Computed values

HSE06 defect energies in mass action gives GaSe, doped with 10^17 cm⁻³ Cd, grown at 750 °C with anion share 1 a log₁₀ of the hole density in cm⁻³ of 15.79 and a log10 of the compensating charge density in e/cm³ of 14.04.
DFT-PBE gives Al3Ni2Ac (Cmcm, no. 63) a calculated energy band gap of 0.00 eV.
DD-RSH-CAM with spin-orbit coupling gives 4H-plumbous iodide (P63mc, no. 186) a calculated DD-RSH-CAM direct–fundamental gap difference E_g,dir − E_g of 0.00 eV.
r2SCAN+rVV10 predicts that InTlCl6 (R-3, no. 148) has a density ρ of 4.44 g/cm³, an E_hull (compound itself excluded from the hull) of 51 meV/atom and an atomisation energy per atom of 2.76 eV/atom.
DFT-PBE predicts that an Al2YGe2(10-10) slab (P-3m1, no. 164) has a surface energy per unit area of 0.88 J/m2.
DFT-PBE gives BaCo2Si2 (I4/mmm) a density ρ of 5.50 g/cm³, an E_hull (compound itself excluded from the hull) of 36 meV/atom, an atomisation energy per atom of 4.68 eV/atom and a total DOS at the Fermi energy of 0.34 per eV per atom.
DFT (LDA) gives AgLi2Na (P4/mmm, no. 123) a density ρ of 3.14 g/cm³ and a total DOS at the Fermi energy of 0.34 per eV per atom.
DFT-r2SCAN gives CsPH2 (Imm2, no. 44) a cell volume per atom of 26.9 Å³/atom.
r2SCAN+rVV10 predicts that an InLa2(0001) slab (P63/mmc, no. 194) has a surface energy per unit area of 0.97 J/m2.
DFT-r2SCAN predicts that YLi3Sb2 (P-3m1, no. 164) has a density ρ of 4.58 g/cm³ and an atomisation energy per atom of 3.30 eV/atom.
DFT-r2SCAN predicts that AgLaSi (P-62m, no. 189) has a density ρ of 6.63 g/cm³, an E_hull (compound itself excluded from the hull) of 59 meV/atom, an atomisation energy per atom of 4.39 eV/atom and a total DOS at the Fermi energy of 0.11 per eV per atom.
DFT-r2SCAN gives a gamma2′-CdAu(001) slab a work function of 4.45 eV.
DFT-HSE06 predicts that Al2Zn2S5 (C2, no. 5) has a calculated smallest direct gap of 4.12 eV.
VASP (PBE, initial state) gives F–Si(O)–Si(O)(O)–H dimers at −1% strain a ΔE_B(O 1s) of -0.22 eV and a ΔE_B(Si 2p) of the left atom of 0.86 eV.
DFT-r2SCAN gives Rh4As2P3Te3 (P1) a cell volume per atom of 18.4 Å³/atom.
DFT-r2SCAN gives Os2LaC2 (Fddd, no. 70) a cell volume per atom of 14.4 Å³/atom.